Computed values

Compound & Symmetry & Case & Functional & Remark & Result & lab value \\
\hline
Ba2Nb5O9 & P4/mmm & Ca substituting for Nb (4-fold site), 1 in 10 & r²SCAN & - & unit-cell parameter a 4.187 Å; c lattice constant 12.35 Å; mean distance between the dopant and its 4 nearest neighbours 2.235 Å; per-atom volume change ΔV/V_0 1.213 % & - \\
KGa3 & F222, orthorhombic & Pb(Ga) center (4-fold site), substituted fraction x = 1/18 & r²SCAN & - & unit-cell parameter a 8.799 Å; b 9.006 Å; c lattice constant 15.06 Å; mean distance between the dopant and its 4 nearest neighbours 2.696 Å; per-atom volume change ΔV/V_0 4.329 % & - \\
zirconium pentatelluride (ZrTe5) & Cmcm, orthorhombic & Pd(Zr) center, x_Pd = 25% & r²SCAN+rVV10 & - & unit-cell parameter a 4.022 Å; b 14.93 Å; c lattice constant 13.34 Å; mean distance between the dopant and its 8 nearest neighbours 3.015 Å; per-atom volume change ΔV/V_0 -1.560 % & - \\
platinum monosulfide (PtS) & P4_2/m, tetragonal & Lu(Pt) center (site 1 of 3), substituted fraction x = 1/16 & r²SCAN & - & unit-cell parameter a 6.490 Å; c lattice constant 6.651 Å; mean distance between the dopant and its 4 nearest neighbours 2.605 Å; per-atom volume change ΔV/V_0 1.765 % & - \\
La4AlSn3 & Pmm2, orthorhombic & Ge(Al) center, substituted fraction x = 1/4 & r²SCAN & - & unit-cell parameter a 4.403 Å; b 4.816 Å; c lattice constant 11.92 Å; mean distance between the dopant and its 2 nearest neighbours 2.954 Å; per-atom volume change ΔV/V_0 -0.595 % & - \\
Hf3Rh2In3 & P-62m, hexagonal & - & r²SCAN & - & unit-cell parameter a 7.418 Å; c lattice constant 3.277 Å; volumetric mass density 11.55 g/cm3; average nearest-neighbor distance 2.818 Å; avg. distance from Hf to its 12 NNs 3.030 Å & - \\
Cd8S5SeTe2 & Pmm2, orthorhombic & P(Te) center, substituted fraction x = 1/4 & r²SCAN & - & unit-cell parameter a 4.222 Å; b 8.522 Å; c lattice constant 12.21 Å; mean distance between the dopant and its 4 nearest neighbours 2.519 Å; per-atom volume change ΔV/V_0 -2.149 % & - \\
Ga2Se2Te & I4_1md, tetragonal & Ge(Ga) center, substituted fraction x = 1/16 & r²SCAN & - & unit-cell parameter a 7.367 Å; c lattice constant 10.80 Å; mean distance between the dopant and its 4 nearest neighbours 2.612 Å; per-atom volume change ΔV/V_0 0.411 % & - \\
ScCoSn4 & Fmmm, orthorhombic & Rh(Co) center, substituted fraction x = 1/4 & r²SCAN & doubtful: the k-mesh, or the interpolation on it, may be too coarse & unit-cell parameter a 9.060 Å; b 9.105 Å & - \\
silver(I) nitrate (AgNO3) & P2_12_12, orthorhombic & - & HSE06 & - & unit-cell parameter a 4.041 Å; b 6.716 Å; c lattice constant 5.207 Å; volumetric mass density 3.992 g/cm3; average nearest-neighbor distance 1.481 Å; minimum nearest-neighbour distance 1.241 Å & AgNO3 (Pbca): density 4.352 g/cm³ (given as specific gravity) \\
CoSe2 & - & (100) film, about 9 Å thick & PBEsol & - & unit-cell parameter a 3.524 Å; b 4.777 Å; average nearest-neighbor distance 2.283 Å; height difference Δz between the highest and lowest atoms 7.454 Å & - \\
Cu8Zn4Sn4CSe15 & Cm, monoclinic & - & r²SCAN & - & unit-cell parameter a 24.18 Å; b 7.890 Å; c lattice constant 7.926 Å & - \\
D022 vanadium trialuminide & - & Rh(Al) center (site 2 of 2), substituted fraction x = 1/27 & r²SCAN & - & unit-cell parameter a 3.729 Å; c lattice constant 8.305 Å; mean distance between the dopant and its 12 nearest neighbours 2.702 Å; per-atom volume change ΔV/V_0 -0.018 % & - \\
Pt5SnSb & P4/mmm, tetragonal & - & r²SCAN & - & unit-cell parameter a 4.006 Å; c lattice constant 7.676 Å & - \\
P4N6O & Pnnm, orthorhombic & Sb(P) center (next to 4 N), substituted fraction x = 1/16 & r²SCAN & - & unit-cell parameter a 6.232 Å; b 6.853 Å; c lattice constant 6.885 Å; mean distance between the dopant and its 4 nearest neighbours 1.934 Å; per-atom volume change ΔV/V_0 2.509 % & - \\
Ti2Rh9Cu & P4/mmm & - & r²SCAN & - & unit-cell parameter a 3.802 Å; c lattice constant 11.40 Å & - \\